Calculated properties

We ran HSE06 ΔSCF on r2SCAN+rVV10 geometries on a surface Hf atom (bonded to 6 O, and to Cl of the adsorbate; 3.0 Å below the adsorbate-free surface's top heavy atom) beside intact adsorbed AlMeCl2 on amorphous HfO2 with 6.7 OH per nm² (coverage 0.84 per nm²) (remark: its lab check passed, but had no case like this; one small patch, and a learned potential made the glass; partly dissociated, with a bond stretched by over 18%; less sure for a transition metal in a compound) and found that its binding energy offset of the hafnium 4f7/2 photoemission peak from the substrate's own peak is 0.53 eV.